First-principles data

When rhombohedral Y8P3OS4 in #166 is calculated with DFT (r2SCAN), the N_4d(E_F) of Y in states/(eV·Y atom) is 0.54, the N_3p(E_F) of P in states/(eV·P atom) is 0.070, the N_2p(E_F) of O in states/(eV·O atom) is 0.060 and the N_3p(E_F) of S in states/(eV·S atom) is 0.071.

We ran DFT (r2SCAN) on CoPtGe4 in R-3m and found that its N_3d(E_F) of Co in states/(eV·Co atom) is 0.31, its N_5d(E_F) of Pt in states/(eV·Pt atom) is 0.10, its N_4s(E_F) of Ge in states/(eV·Ge atom) is 0.036 and its N_4p(E_F) of Ge in states/(eV·Ge atom) is 0.18.

We ran DFT (r2SCAN) on tetragonal Al2Mn5SiB2 in #127 and found that its N_3d(E_F) of Mn in states/(eV·Mn atom) is 0.69, its N_3p(E_F) of Al in states/(eV·Al atom) is 0.12, its N_3p(E_F) of Si in states/(eV·Si atom) is 0.061 and its N_2p(E_F) of B in states/(eV·B atom) is 0.068.

We ran DFT (r2SCAN) on tetragonal BiRh2Y5 in #140 and found that its N_4d(E_F) of Y in states/(eV·Y atom) is 0.89, its N_4d(E_F) of Rh in states/(eV·Rh atom) is 0.31, its N_6s(E_F) of Bi in states/(eV·Bi atom) is 0.012 and its N_6p(E_F) of Bi in states/(eV·Bi atom) is 0.20.

When Sc3MnPt4 in P4/mmm is calculated with DFT (r2SCAN), the N_3d(E_F) of Sc in states/(eV·Sc atom) is 0.47, the N_3d(E_F) of Mn in states/(eV·Mn atom) is 0.21 and the N_5d(E_F) of Pt in states/(eV·Pt atom) is 0.25.

When monoclinic Yb6Cl13 in #15 is calculated with DFT (r2SCAN), the N_5d(E_F) of Yb in states/(eV·Yb atom) is 0.009, the N_4f(E_F) of Yb in states/(eV·Yb atom) is 3.39 and the N_3p(E_F) of Cl in states/(eV·Cl atom) is 0.013.

We ran DFT (r2SCAN) on hexagonal Zr2Se in #194 and found that its N_4d(E_F) of Zr in states/(eV·Zr atom) is 0.65 and its N_4p(E_F) of Se in states/(eV·Se atom) is 0.014.

When tetragonal Sn2CdGd in #123 is calculated with DFT (r2SCAN), the N_5d(E_F) of Gd in states/(eV·Gd atom) is 0.41, the N_4f(E_F) of Gd in states/(eV·Gd atom) is 0.086, the N_4d(E_F) of Cd in states/(eV·Cd atom) is 0.008, the N_5s(E_F) of Sn in states/(eV·Sn atom) is 0.057 and the N_5p(E_F) of Sn in states/(eV·Sn atom) is 0.33.

We ran DFT (r2SCAN) on hexagonal Rh3Ta4 in #191 and found that its N_5d(E_F) of Ta in states/(eV·Ta atom) is 0.69 and its N_4d(E_F) of Rh in states/(eV·Rh atom) is 0.39.

When Mn3Cr9S16 in R3m is calculated with DFT (r2SCAN), the N_3d(E_F) of Mn in states/(eV·Mn atom) is 0.039, the N_3d(E_F) of Cr in states/(eV·Cr atom) is 0.24 and the N_3p(E_F) of S in states/(eV·S atom) is 0.079.

When cubic elemental manganese (Mn) in #217 is calculated with DFT (r2SCAN), the N_3d(E_F) of Mn in states/(eV·Mn atom) is 0.77.

When tetragonal In5CuLa in #123 is calculated with DFT (r2SCAN), the N_5d(E_F) of La in states/(eV·La atom) is 0.49, the N_4f(E_F) of La in states/(eV·La atom) is 0.16, the N_3d(E_F) of Cu in states/(eV·Cu atom) is 0.13, the N_5s(E_F) of In in states/(eV·In atom) is 0.10 and the N_5p(E_F) of In in states/(eV·In atom) is 0.32.

We ran r²SCAN+rVV10 on orthorhombic Ba4SbOTe in #63 and found that its N_5d(E_F) of Ba in states/(eV·Ba atom) is 1.06, its N_5s(E_F) of Sb in states/(eV·Sb atom) is 0.006, its N_5p(E_F) of Sb in states/(eV·Sb atom) is 0.12, its N_2p(E_F) of O in states/(eV·O atom) is 0.061, its N_5s(E_F) of Te in states/(eV·Te atom) is 0.006 and its N_5p(E_F) of Te in states/(eV·Te atom) is 0.058.

When SrAu6Ge3 in R3 is calculated with DFT (r2SCAN), the N_4d(E_F) of Sr in states/(eV·Sr atom) is 0.49, the N_5d(E_F) of Au in states/(eV·Au atom) is 0.11, the N_4s(E_F) of Ge in states/(eV·Ge atom) is 0.062 and the N_4p(E_F) of Ge in states/(eV·Ge atom) is 0.60.

When monoclinic CrMo3W6 in #11 is calculated with DFT (r2SCAN), the N_5d(E_F) of W in states/(eV·W atom) is 0.30, the N_4d(E_F) of Mo in states/(eV·Mo atom) is 0.50 and the N_3d(E_F) of Cr in states/(eV·Cr atom) is 0.80.

We ran DFT (r2SCAN) on rhombohedral Co6YLa in #160 and found that its N_5d(E_F) of La in states/(eV·La atom) is 0.44, its N_4f(E_F) of La in states/(eV·La atom) is 0.077, its N_4d(E_F) of Y in states/(eV·Y atom) is 0.37 and its N_3d(E_F) of Co in states/(eV·Co atom) is 0.80.

When tetragonal InZr6Mg in #123 is calculated with DFT (r2SCAN), the N_4d(E_F) of Zr in states/(eV·Zr atom) is 1.06, the N_5s(E_F) of In in states/(eV·In atom) is 0.012 and the N_5p(E_F) of In in states/(eV·In atom) is 0.15.

When Ba3Al2Si4 in C2/m is calculated with DFT (r2SCAN), the N_5d(E_F) of Ba in states/(eV·Ba atom) is 0.63, the N_3p(E_F) of Al in states/(eV·Al atom) is 0.30 and the N_3p(E_F) of Si in states/(eV·Si atom) is 0.17.

When tetragonal Pd6UNa in #123 is calculated with DFT (r2SCAN), the N_6d(E_F) of U in states/(eV·U atom) is 0.52, the N_5f(E_F) of U in states/(eV·U atom) is 1.61 and the N_4d(E_F) of Pd in states/(eV·Pd atom) is 0.30.

When Ca2Pt6Sb in C2/m is calculated with DFT (r2SCAN), the N_3d(E_F) of Ca in states/(eV·Ca atom) is 0.17, the N_5d(E_F) of Pt in states/(eV·Pt atom) is 0.44, the N_5s(E_F) of Sb in states/(eV·Sb atom) is 0.13 and the N_5p(E_F) of Sb in states/(eV·Sb atom) is 0.37.

We ran DFT (r2SCAN) on tetragonal Ir4ScCa2Ge3 in #115 and found that its N_3d(E_F) of Ca in states/(eV·Ca atom) is 0.30, its N_3d(E_F) of Sc in states/(eV·Sc atom) is 0.43, its N_5d(E_F) of Ir in states/(eV·Ir atom) is 0.31, its N_4s(E_F) of Ge in states/(eV·Ge atom) is 0.044 and its N_4p(E_F) of Ge in states/(eV·Ge atom) is 0.26.

When triclinic BiCdSb in #2 is calculated with r²SCAN+rVV10, the N_4d(E_F) of Cd in states/(eV·Cd atom) is 0.006, the N_6s(E_F) of Bi in states/(eV·Bi atom) is 0.034, the N_6p(E_F) of Bi in states/(eV·Bi atom) is 0.24, the N_5s(E_F) of Sb in states/(eV·Sb atom) is 0.024 and the N_5p(E_F) of Sb in states/(eV·Sb atom) is 0.43.

We ran r²SCAN+rVV10 on tetragonal Pd4CaBa2Sb3 in #115 and found that its N_5d(E_F) of Ba in states/(eV·Ba atom) is 0.51, its N_3d(E_F) of Ca in states/(eV·Ca atom) is 0.21, its N_4d(E_F) of Pd in states/(eV·Pd atom) is 0.31, its N_5s(E_F) of Sb in states/(eV·Sb atom) is 0.035 and its N_5p(E_F) of Sb in states/(eV·Sb atom) is 0.55.

When CaRhGa5 in P4/mmm is calculated with DFT (r2SCAN), the N_3d(E_F) of Ca in states/(eV·Ca atom) is 0.29, the N_4d(E_F) of Rh in states/(eV·Rh atom) is 0.31, the N_4s(E_F) of Ga in states/(eV·Ga atom) is 0.038 and the N_4p(E_F) of Ga in states/(eV·Ga atom) is 0.24.

We ran DFT (r2SCAN) on murchisite (Cr5S6) in #163 and found that its N_3d(E_F) of Cr in states/(eV·Cr atom) is 0.76 and its N_3p(E_F) of S in states/(eV·S atom) is 0.19.

We ran DFT (r2SCAN) on tetragonal In3AgHf2 in #123 and found that its N_5d(E_F) of Hf in states/(eV·Hf atom) is 0.85, its N_4d(E_F) of Ag in states/(eV·Ag atom) is 0.048, its N_5s(E_F) of In in states/(eV·In atom) is 0.039 and its N_5p(E_F) of In in states/(eV·In atom) is 0.25.

When monoclinic AlZnAu6Sr2 in #12 is calculated with DFT (r2SCAN), the N_4d(E_F) of Sr in states/(eV·Sr atom) is 0.44, the N_5d(E_F) of Au in states/(eV·Au atom) is 0.079, the N_3d(E_F) of Zn in states/(eV·Zn atom) is 0.007 and the N_3p(E_F) of Al in states/(eV·Al atom) is 0.56.

When monoclinic Au3Ba3O in #12 is calculated with DFT (r2SCAN), the N_5d(E_F) of Ba in states/(eV·Ba atom) is 0.73, the N_5d(E_F) of Au in states/(eV·Au atom) is 0.038 and the N_2p(E_F) of O in states/(eV·O atom) is 0.082.

When cubic Rh2ZrMg in #225 is calculated with DFT (r2SCAN), the N_4d(E_F) of Zr in states/(eV·Zr atom) is 0.35 and the N_4d(E_F) of Rh in states/(eV·Rh atom) is 0.17.

When monoclinic In5Fe2Ti4 in #10 is calculated with DFT (r2SCAN), the N_3d(E_F) of Ti in states/(eV·Ti atom) is 0.76, the N_3d(E_F) of Fe in states/(eV·Fe atom) is 0.54, the N_5s(E_F) of In in states/(eV·In atom) is 0.029 and the N_5p(E_F) of In in states/(eV·In atom) is 0.22.

We ran DFT (r2SCAN) on monoclinic Ru2MoV8 in #12 and found that its N_3d(E_F) of V in states/(eV·V atom) is 0.60, its N_4d(E_F) of Mo in states/(eV·Mo atom) is 0.22 and its N_4d(E_F) of Ru in states/(eV·Ru atom) is 0.18.

When monoclinic HgYbK2F6 in #5 is calculated with DFT (r2SCAN), the N_5d(E_F) of Yb in states/(eV·Yb atom) is 0.013, the N_4f(E_F) of Yb in states/(eV·Yb atom) is 1.08, the N_5d(E_F) of Hg in states/(eV·Hg atom) is 0.001 and the N_2p(E_F) of F in states/(eV·F atom) is 0.023.